First-principles data

formula, symmetry, functional, result
Al6 Au2 Pd1, Immm, DFT (r2SCAN), EFG V_zz (Pd) -0.55 ×10²¹ V/m²; electric field gradient asymmetry η at the palladium nucleus 0.21; size of the Pd NMR quadrupolar coupling C_Q 8.81 MHz; highest Pd NQR frequency 2.62 MHz
Lu1 P2 Rb1 S6, P-1, DFT (r2SCAN), EFG V_zz (Rb) -1.42 ×10²¹ V/m²; electric field gradient asymmetry η at the rubidium nucleus 0.89; size of the Rb NMR quadrupolar coupling C_Q 4.58 MHz; highest Rb NQR frequency 2.58 MHz; EFG V_zz (Lu) 10.9 ×10²¹ V/m²; electric field gradient asymmetry η at the lutetium nucleus 0.56
Cl5 Y1 Zn1, C2/c, r²SCAN+rVV10, EFG V_zz (Y) 2.89 ×10²¹ V/m²; electric field gradient asymmetry η at the yttrium nucleus 0.07; EFG V_zz (Zn) 3.24 ×10²¹ V/m²; electric field gradient asymmetry η at the zinc nucleus 0.29; size of the Zn NMR quadrupolar coupling C_Q 9.55 MHz; highest Zn NQR frequency 2.82 MHz
Ag2 Mg3 Sr1, C2/m, DFT (r2SCAN), EFG V_zz (Sr) 1.97 ×10²¹ V/m²; electric field gradient asymmetry η at the strontium nucleus 0.84; size of the Sr NMR quadrupolar coupling C_Q 14.6 MHz; highest Sr NQR frequency 2.28 MHz